Calculated properties

transition-state theory on CCSD(T)//PBE0-D3(BJ) predicts that the gas-phase reaction PH2(nPr) → PH3 + propene (remark: not checked against measurements) has a log10 k∞ (s⁻¹) at 200 °C of -18.5, a log10 k∞ (s⁻¹) at 300 °C of -12.9 and a log10 k∞ (s⁻¹) at 400 °C of -8.9.
transition-state theory on PBE0-D3(BJ) gives the gas-phase reaction Zr(nPr)Cl3 → ZrHCl3 + propene (remark: not checked against measurements; the saddle lies below the separated products) a log10 k∞ (s⁻¹) at 200 °C of 0.4, a log10 k∞ (s⁻¹) at 300 °C of 2.6 and a log10 k∞ (s⁻¹) at 400 °C of 4.1.
transition-state theory on ωB97M-V//PBE0-D3(BJ) predicts that the gas-phase reaction SiH3(vinyl) → SiH2 + C2H4 (remark: not checked against measurements) has a log10 k∞ (s⁻¹) at 200 °C of -17.7, a log10 k∞ (s⁻¹) at 300 °C of -12.2 and a log10 k∞ (s⁻¹) at 400 °C of -8.4.
transition-state theory on CCSD(T)//PBE0-D3(BJ) predicts that the gas-phase reaction InMe2(nPr) → InHMe2 + propene (remark: not checked against measurements) has a log10 k∞ (s⁻¹) at 200 °C of -3.6, a log10 k∞ (s⁻¹) at 300 °C of -0.7 and a log10 k∞ (s⁻¹) at 400 °C of 1.4.